Computed values

According to r2SCAN ΔSCF on r2SCAN+rVV10 geometries, a C atom (in C3H9AlN; bonded to 3 H and N; one of 3 alike) of reacted AlH3(NMe3) (split into C3H11AlN (on Ir and O) and H (on Ir)) on Ir(111) slab with a p(2×2) array of O adatoms in threefold fcc positions (¼ monolayer) (coverage 0.98 × 10¹⁴ cm⁻²) (remark: not checked against measurements; other products may be lower; the hole is probably overscreened in this small cell) has a core-level C 1s binding-energy shift (relative to C bonded to 3 H and N in gaseous AlH3(NMe3), after adding the adsorbate-free surface's work function) of 0.52 eV and a final-state (screening) part of the C 1s shift (relative to C bonded to 3 H and N in gaseous AlH3(NMe3), after adding the adsorbate-free surface's work function) of -1.43 eV. At the HSE06 at r2SCAN's lattice level, the niobium-silicon pair (Nb(Hf)–Si(Hf)) in m-HfO2 (charge 0, C1 symmetry, local vibrational mode: the 2nd highest of 2, mainly a stretch of O-Si) (remark: its lab check passed, but had no case like this; may lie within the host's longitudinal optical band) shows a harmonic wavenumber of 873 cm-1.